DFT results

According to PBEsol, one adsorbed Mo atom on an Nb(100) substrate (remark: the same calculation in r2SCAN+rVV10 missed its lab check on metal adatoms) has an atomic adsorption energy with respect to the isolated atom (negative means binding) of -6.969 eV. According to r2SCAN ΔSCF on r2SCAN+rVV10 geometries, a surface Ti atom (bonded to 4 O, and to 2 F of the adsorbate; 1.6 Å below the adsorbate-free surface's top heavy atom; one of 2 alike) beside reacted MoF6 (split into F5MoO (with O from the slab, on Ti) and F (on Ti)) on hydroxylated (001) surface of anatase TiO2 with 4.7 terminal OH groups per nm² (0.78 nm⁻² coverage) (remark: its lab check passed, but had no case like this; the real surface's full reconstruction is left out; other products may be lower; less sure for a transition metal in a compound) has a XPS chemical shift of Ti 2p3/2 from the substrate component of 0.23 eV, a Ti 2p3/2 CLS in the initial-state approximation, relative to the substrate peak of -0.05 eV and a relaxation contribution to the Ti 2p3/2 chemical shift with respect to the substrate peak of 0.28 eV. At the HSE06-D3(BJ)//r2SCAN+rVV10 level, the reaction [C5H7O2]* + HfCp(NMe2)3 → NMe2* + [C5H7O2]Hf(C5H5)(NMe2)2* (HfCp(NMe2)3 = (cyclopentadienyl)tris(dimethylamido)hafnium) at a full inhibitor layer of acetylacetone (enol) (bound by Hacac + OH* → C5H7O2* + H2O; 3.3 per nm²) on amorphous HfO2 film surface with an areal OH density of 6.7/nm² (surface cell area 1.19 nm²) (remark: not checked against measurements; a higher saddle may lie on the way; from a constrained structure, not a true saddle; one patch of a glass that a learned potential made) shows an ETS − E(separated reactants) of 1.57 eV and an ETS − EIS, with the adsorbed state as initial state (IS) of 2.34 eV. According to PBEsol, the band of the N-H stretch of NH bonded to Al and Mo (one mode per cell) at the reacting site after the step N-H* + MoO2Cl2 → N-MoO2Cl* + HCl on (NH2 + H)/AlN(10-10) at full coverage (one NH2 atop each surface Al, one H atop each surface N) (0.9 nm² surface cell) (remark: not checked against measurements; the product may have lower forms) has an IR band intensity per simulation cell (electric field along the surface normal) of 0.0 km/mol. According to r2SCAN, a Zn atom (with a share of the trapped electrons; neighbours O at 1.92, 1.96 and 2.33 Å; nearest metal In at 2.61 Å; 2.41 Å from the defect) at interstitial H (charge -1; as a hydroxyl; nearest metals Zn at 2.4 Å, In at 2.7 Å, In at 2.8 Å, Ga at 2.9 Å and In at 3.1 Å) in amorphous multicomponent oxide with In, Ga and Zn cations in a mole ratio of 2:2:1 (remark: such values missed their lab check; a learned potential made the glass; metals trap two of the electrons, and in HSE06 such forms are almost never as stable as charge +1) has a C_Q (e²qQ/h) of ⁶⁷Zn of 32.1 MHz and a η (EFG) of 0.30. According to r2SCAN on HSE06 geometries, a C dopant on a B site in h-BN (at the measured lattice, charge 0, spin 1/2, about C3v symmetry, nucleus: B with 3 N at 1.44 to 1.45 Å, 3.54 Å from the atom with the most spin, mean of 3 alike) (remark: in a test radical the isotropic part was over 25% off the all-electron value) has a ¹¹B Fermi contact term A_iso of 0.10 MHz and a b(¹¹B) (A∥ = a + 2b) of 0.52 MHz. According to ωB97M(2)//PBE0-D3(BJ), the gas-phase reaction CuCp + H2O → Cu(OH) + CpH (remark: not checked against measurements; the saddle lies below the separated products; the barrier from the reactants' complex may be much higher) has a single-step enthalpy barrier at 298 K from separated reactants of 10.3 kJ/mol. According to rev-vdW-DF2, the reaction C2H2* + O* → CHC* + OH* on the Ru(10-15) surface (remark: this method missed its lab check) has a reaction barrier referenced to the separately adsorbed reactants of 1.55 eV. At the r2SCAN level, an O atom (bonded to 3 In and 1 Zn; 2.72 Å from the defect) at an O vacancy (charge +2; the missing O was bonded to 3 In and 1 Ga; nearest metals In at 2.2 Å, Ga at 2.2 Å, In at 2.4 Å, In at 2.7 Å and Zn at 3.0 Å) in amorphous multicomponent oxide with In, Ga and Zn cations in a mole ratio of 4:1:1 (remark: such values missed their lab check; a learned potential made the glass; includes a lasting rearrangement of the glass) shows an electric quadrupole coupling constant C_Q of the O-17 nucleus of 2.84 MHz and a η (EFG) of 0.80. According to harmonic transition-state theory on RPBE//rev-vdW-DF2, BH3(a) → BH2(a) + H(a) on the Rh(111) surface with a preadsorbed chlorine density of 7.0 atoms/nm² (supercell area of 1.01 nm²) (remark: any barrier to entering the layer is left out) has a log10 of the reactive sticking coefficient at 300 °C, neglecting site blocking by the layer of 0.0. At the rev-vdW-DF2 level, HfI4 adsorbed on bare Co(0001) (coverage 1.19 per nm², intact) (remark: the same calculation in r2SCAN+rVV10 missed its lab check) shows a ΔE_ads (negative means binding) of -4.06 eV. According to r2SCAN+rVV10, the reaction N(g) → N(surface) on Al(110) slab, initially bare, with N surface coverage of 8.9 atoms per square nanometre (0.90 nm² supercell) (remark: this method missed its lab check; a rebuilt layer, which a real surface needn't reach) has a ΔEr averaged over coverage from 0 to this value of -6.80 eV. According to r2SCAN, an O atom (bonded to 3 In and 1 Zn; 3.80 Å from the defect) at interstitial H (charge +1; as a hydroxyl; nearest metals In at 2.5 Å, In at 2.7 Å, In at 2.8 Å, In at 2.8 Å and In at 2.9 Å) in a-InZnO (In:Zn = 5:1) (remark: not checked against measurements; a learned potential made the glass; without the cell's charged background, about 0.2 eV higher per unit of positive charge; with the core hole its sign may differ) has a ΔEB(O 1s, initial state) with respect to the pristine-film O average of 0.24 eV and an O 1s binding energy shift without final-state effects, relative to the same atom in the absence of the defect of 0.04 eV. At the r2SCAN+rVV10 level, the reaction Ru(dmbd)(CO)3 → C9H9O3Ru* + H* (by C-H scission; Ru(dmbd)(CO)3 = tricarbonyl(2,3-dimethylbutadiene)ruthenium) on w-CoO(0001) with a bridging OH density of 5.7 × 10¹⁴ cm⁻² (Co native oxide model) (surface cell area 1.40 nm²) shows a partial charge of the reacting Co atom at the transition state from Bader analysis of 1.24 e, a partial charge of the reacting O atom at the transition state from Bader analysis of -1.22 e, a partial charge of the reacting C atom at the transition state from Bader analysis of -0.34 e and a partial charge of the reacting H atom at the transition state from Bader analysis of 0.44 e. At the r2SCAN-D4//PBE0-D3(BJ) level, the gas-phase reaction GaMeF2 → GaF2 + Me (remark: not checked against measurements) shows a BDE_298 of 301.7 kJ/mol. According to PBEsol on r2SCAN+rVV10 geometries, a freestanding 6-cation-layer (100) slab cleaved from bulk C2/m β-Ga2O3 (Miller indices referred to a 12.2 × 3.0 × 5.8 Å cell, clean surface) (remark: not checked against measurements) has a γ_surf (mean of both faces) of 0.6 J m⁻², an energy relative to the bulk β (C2/m) phase of 108.5 meV per cation and an absolute difference in E_vac between the top and bottom surfaces of 0.00 eV. According to PBEsol + harmonic transition-state theory on rescaled r2SCAN geometries and vibrations, interstitial B (B_i) diffusion in TiSi2 (Fddd) (a < b < c, along [010], the fastest diffusion direction) (remark: not checked against measurements) has a common logarithm of the diffusion constant in m² s⁻¹ at 100 °C of -29.7, a common logarithm of the diffusion constant in m² s⁻¹ at 400 °C of -19.1, a common logarithm of the diffusion constant in m² s⁻¹ at 800 °C of -14.2, a diffusion activation energy Q (from the slope of the Arrhenius plot at 400 °C) of 1.77 eV and a base-10 logarithm of the Arrhenius prefactor for diffusion in m²/s at 400 °C of -5.8. At the PBE0-D3(BJ)//ωB97X-D3(BJ) level, ion-pair production in the gas phase (e + MgCl(SH) → Mg(SH)⁺ + Cl⁻ + e) (remark: not checked against measurements) shows a reaction threshold energy from thermochemistry at 0 K of 8.48 eV. At the HISS level, a Si dangling bond (backed by three O) with added F near the interface of SiO2 on Si(001) (model 3) (within non-crystalline SiO2, 3.6 Å from interface no. 2) (remark: one site in one model; shallow levels aren't counted; a lower structure may be missing) shows a charge state stable for all Fermi levels in the Si band gap of 0.00 e. According to PBEsol on rescaled r2SCAN geometries, a free-standing 0.63 nm thick (110) film of RhAl (Pm-3m) (3 atomic layers, 300 K, current along [001]) (remark: not checked against measurements) has a Sharvin conductance per width GSh/W at a Fermi-level offset of -0.2 eV of 6.08 G₀/nm, a Sharvin conductance per width GSh/W at a Fermi-level offset of -0.1 eV of 6.73 G₀/nm, a Sharvin conductance per width GSh/W at a Fermi-level offset of +0.1 eV of 7.08 G₀/nm and a Sharvin conductance per width GSh/W at a Fermi-level offset of +0.2 eV of 7.29 G₀/nm. At the r2SCAN+rVV10 level, the reaction Si-N + NH3 → Si-NH2 + H-N of one molecule with one Si-N bond in amorphous silicon nitride with excess silicon and 13 at.% incorporated H (SiN:H, simulated as Si52N56H16) (at one 1.78 Å bond picked for a low transition state, with the attacked Si bonded to 3 N and 1 Si, and the leaving N to 3 Si at angles of 103° and 113° to the bond, in the product) (remark: the glass is a bond-switching model) shows a Bader charge on the attacked Si atom of 2.60 e, a QTAIM charge of the leaving N atom of -2.00 e, a net Bader charge on the reacting molecule's N of -1.58 e and a Bader charge of the transferred hydrogen of 0.46 e. At the r2SCAN level, a S dopant on an O site in bixbyite In2O3 (total magnetic moment 0 μB for q = +2 and 1 μB for q = +1) (remark: one charge is never the lowest (negative U); such values missed their lab check) shows an effective phonon frequency ħΩ for charge state +2 in the +2/+1 configuration coordinate diagram of 43 meV and an effective phonon frequency ħΩ for charge state +1 in the +2/+1 configuration coordinate diagram of 21 meV. According to PBE0-D3(BJ)//ωB97X-D3(BJ), gaseous WBr4 (remark: the singlet is spin-contaminated, so the true gap may be twice this; strong spin-orbit coupling is left out) has a singlet–triplet splitting E(S) − E(T) of 32.6 kJ/mol. At the r2SCAN level, H at an interstitial site adjacent to a substitutional Se dopant in diamond cubic Si (Fd-3m) (charge +1, C3v symmetry, local vibrational mode: the highest of 2, mainly a stretch of Si-H) shows a harmonic vibrational frequency of 1966 1/cm, an ω_harm (64-site cell, 1 k-point) of 1944 1/cm, a harmonic vibrational frequency of the deuterated defect (H → D) of 1411 1/cm and a wavenumber ν̃ in the harmonic approximation (Si-30 replacing one Si-28 atom 1.51 Å away from the defect's H) of 1964 1/cm.